r²SCAN run on BaAu4Bi [F-43m, #216], gold-197 Mössbauer spectra finished: ΔEQ(Au) = -2.29 mm/s, main component Vzz of the EFG tensor at Au = -21.6 ×10²¹ V/m², Au-site field-gradient asymmetry parameter = 0.00
r²SCAN run on ZrO2 glass, nickel interstitial, site-averaged (remark: the same calculation in HSE06 failed its lab check; a learned potential made the glass) finished: (4+/3+) transition level above the valence band = 0.06 eV, (4+/2+) transition level above the valence band = 0.26 eV
r²SCAN run on Ca2IrBiN [P4/mmm, #123] finished: main component Vzz of the EFG tensor at Ir = -57.1 ×10²¹ V/m², Ir-site field-gradient asymmetry parameter = 0.00
r2SCAN+SOC run on VMn3Ru4 [Pmmm, #47] finished: MCA constant = 0.16 MJ/m³, magnetocrystalline anisotropy (MCA) = 0.036 meV per magnetic atom, anisotropy field = 0.36 T, κ (magnetic hardness) = 0.40, upper limit of the energy product = 216 kJ/m³
r²SCAN run on La2NiIrO6 [P21/c, #14] finished: size of the spin moment per iridium atom with spin-orbit interaction included = 0.21 μ_B, total ms (with SOC) = 2.03 μB per formula unit
r2SCAN with HSE06 band edges run on Hg2ZnS3 [Cmc21, #36], mercury self-interstitial, in the growth regime where the defect forms most readily (remark: further charges may be stable) finished: formation energy with the Fermi level at midgap = 0.71 eV
PBE0 run on rhombohedral perovskite lanthanum aluminate, hafnium-hafnium pair (Hf_Al–Hf_Al) (remark: the host may rearrange around Hf_Al–Hf_Al(-1); the host may rearrange around Hf_Al–Hf_Al(-2); at or just beyond a band edge in HSE06) finished: (1-/2-) double acceptor level above the valence band = 5.89 eV, (1-/2-) double acceptor level below the conduction band = 0.31 eV
r²SCAN run on Ta5AuS [F-43m, #216] finished: main component Vzz of the EFG tensor at Au = 23.9 ×10²¹ V/m², Au-site field-gradient asymmetry parameter = 0.00, absolute value of the nuclear quadrupole coupling constant of gold = 316 MHz, max. NQR freq. (Au) = 158 MHz
r2SCAN+rVV10 run on CsHg2S2Br [Pmmn, #59] finished: absolute value of the nuclear quadrupole coupling constant of mercury = 671 MHz, max. NQR freq. (Hg) = 339 MHz
r²SCAN run on CuRhF6 [R-3, #148], for T = 300 K finished: median MFP of heat-carrying phonons = 27 nm, median heat-carrier speed = 3.2 km s⁻¹, median relaxation time of heat-carrying phonons = 8.1 ps
r²SCAN run on IrPt2Sn4 [R-3m, #166], iridium-193 Mössbauer spectra finished: ΔEQ(Ir) = -3.22 mm/s, main component Vzz of the EFG tensor at Ir = -20.9 ×10²¹ V/m², Ir-site field-gradient asymmetry parameter = 0.00
r2SCAN with HSE06 band edges run on cadmium germanium nitride [I-42d, #122], nitrogen self-interstitial (remark: further charges may be stable) finished: classical barrier for nonradiative hole capture in charge state +1 = 0.12 eV